{"compound": "Zr₂FeNi₃", "space_group": "R-3m, No. 166", "method": "r²SCAN", "average partial charge on zirconium by Bader partitioning [e]": 1.37, "average partial charge on iron by Bader partitioning [e]": -0.30, "average partial charge on nickel by Bader partitioning [e]": -0.82}
{"compound": "CaHf₂P₃", "space_group": "P-3m1, No. 164", "method": "r²SCAN", "V_zz(Ca) [×10²¹ V/m²]": -0.25, "η of the EFG at Ca": 0.00, "abs(C_Q) for Ca [MHz]": 0.249, "highest Ca NQR frequency [MHz]": 0.053, "V_zz(Hf) [×10²¹ V/m²]": -2.48, "η of the EFG at Hf": 0.00}